First-principles data

Calculations on NaY4GaS4 in #87 with GGA-PBEsol yield a total magnetic moment per atom of 0.0 μ_B/atom.

With the study of doping limits (r²SCAN, against HSE06's band edges), we obtain for In14AlSb3As12 in #1 a p-type doping limit above the VBM of -0.40 eV and an n-type dopability limit below the conduction-band minimum (CBM) of -1.08 eV.

With r²SCAN, we obtain for the (001) facet of Zr4N5H in #79 a specific surface energy of 1.4 J/m2.

With r²SCAN, we obtain for La2Pt2O5 in P42/m a volume per atom of 14 Å^3/atom.

Calculations on CsLiSn2 in P1 with r²SCAN+rVV10 yield a volume per atom of 35 Å^3/atom.

With r²SCAN+rVV10, we obtain for Tl3SbSe4 in #217 a mass density of 7.17 g cm⁻³ and a cohesive energy Ec of 2.93 eV/atom.

With r²SCAN+rVV10, we obtain for LiTiIO6 in #148 a mass density of 4.36 g cm⁻³, a signed distance to the hull of all other phases (positive above) of 95 meV atom⁻¹ and a cohesive energy Ec of 4.41 eV/atom.

Calculations on ZrNi4As2 in #136 with DFT-LDA yield a total magnetic moment per atom of 0.0 μ_B/atom.